Calculated properties

formula  case  functional  remark  result
pristine Ru(0001)  tricarbonyl(trimethylenemethane)ruthenium adsorbed on a full inhibitor layer of 1,2-ethanedithiol (bound by ethanedithiol → C2H5S2* + ½ H2; 3.2 per nm²), less one molecule per cell,, 1.57 nm² cell  transition-state theory on optB88-vdW//r2SCAN+rVV10  not checked against measurements; the inhibitors move aside, over an unknown barrier; with estimated vibrations  activation energy for molecular desorption from the Arrhenius equation at 250 °C 2.44 eV; decadic logarithm of the molecular desorption rate constant in s⁻¹ at 150 °C -11.0; decadic logarithm of the molecular desorption rate constant in s⁻¹ at 250 °C -5.4; decadic logarithm of the molecular desorption rate constant in s⁻¹ at 350 °C -1.6
amorphous HfO2 surface with an OH density of 6.7 nm⁻²  GaCl3 adsorbed on a full inhibitor layer of (dimethylamino)trimethylsilane (bound by SiMe3(NMe2) + H* → SiC3H9* + C2H7N; 2.5 per nm²), 1.19 nm² cell  transition-state theory on rev-vdW-DF2//r2SCAN+rVV10  not checked against measurements; one patch of a glass that a learned potential made; with estimated vibrations  activation energy for molecular desorption from the Arrhenius equation at 250 °C 1.49 eV; decadic logarithm of the molecular desorption rate constant in s⁻¹ at 150 °C 0.4; decadic logarithm of the molecular desorption rate constant in s⁻¹ at 250 °C 3.8; decadic logarithm of the molecular desorption rate constant in s⁻¹ at 350 °C 6.1
amorphous SiO2 with 4.1 × 10¹⁴ F atoms/cm²  bis(cyclopentadienyl)ruthenium adsorbed, 1.45 nm² cell  transition-state theory on ωB97M-V//r2SCAN+rVV10  not checked against measurements; one patch of a glass that a learned potential made; the slab has a lower form  activation energy for molecular desorption from the Arrhenius equation at 250 °C 0.56 eV; decadic logarithm of the molecular desorption rate constant in s⁻¹ at 150 °C 9.4; decadic logarithm of the molecular desorption rate constant in s⁻¹ at 250 °C 10.7; decadic logarithm of the molecular desorption rate constant in s⁻¹ at 350 °C 11.6; decadic logarithm of the molecular desorption rate constant in s⁻¹ at 450 °C 12.2